Simulation summary

normal-density amorphous SiO2 generated by bond switching, reaction Si-O + NH3 → Si-NH2 + H-O of one molecule with one Si-O bond, initial state with the molecule next to one representative site: d(Si–O) = 1.62 Å, ∠Si–O–Si = 157°, attacked Si neighbors 4 O, leaving O neighbors 2 Si
functional: r²SCAN+rVV10
remark: the glass is a bond-switching model
d(Si–O) between the attacked and leaving atoms: 1.62 Å
Si–N_mol distance at the attacked Si: 3.56 Å
d(N_molecule–H_transferred): 1.02 Å
distance of the transferred hydrogen atom from the leaving oxygen atom: 3.31 Å

amorphous carbon-doped silicon oxide (SiCOH) with a methyl/Si molar ratio of two thirds (represented by Si27C18O45H54), reaction Si-O + H2 → Si-H + H-O of one molecule with one Si-O bond, representative site, bond length 1.64 Å, first shell of attacked Si: 3 O + 1 C, first shell of leaving O: 2 Si at 134° to the bond, product-state value
functional: r²SCAN+rVV10
remark: the glass is a bond-switching model
d(Si–O) between the attacked and leaving atoms: 3.97 Å
distance between the attacked Si and the attacking H of the molecule: 1.47 Å
distance between the attacking H of the molecule and the transferred H: 1.85 Å
distance of the transferred hydrogen atom from the leaving oxygen atom: 0.97 Å